Formula; Space group; Method; ZT_max (n-type, T = 600 K, κ_ph scaled from 300 K)
chalcopyrite magnesium germanium diphosphide; -; derived from AMSET without the carriers' screening of phonons (r2SCAN's bands fitted to HSE06's, with spin-orbit coupling), and from the phonons' Boltzmann equation (r2SCAN); 0.139
copper aluminium ditelluride; I-42d, No. 122; derived from AMSET without the carriers' screening of phonons (r2SCAN's bands fitted to HSE06's, with spin-orbit coupling), and from the phonons' Boltzmann equation (r2SCAN+rVV10); 0.38
Cu2SiSe2S; Cmc2_1, No. 36; derived from AMSET without the carriers' screening of phonons (r2SCAN's bands fitted to HSE06's, with spin-orbit coupling), and from the phonons' Boltzmann equation (r2SCAN); 0.45
Li2CuSb; F-43m; derived from AMSET without the carriers' screening of phonons (r2SCAN's bands fitted to HSE06's, with spin-orbit coupling), and from the phonons' Boltzmann equation (r2SCAN+rVV10); 0.57